Computed values

| Formula | Symmetry | Method | Remark | Mixing energy relative to CaMn2NP and CaMn2NAs in the Cmcm structure [meV/atom] |
|---|---|---|---|---|
| Ca2Mn4N2AsP | Amm2 | mBEEF | not the ground state; doubtful: it includes the strain energy of another functional's geometry | -4.259 |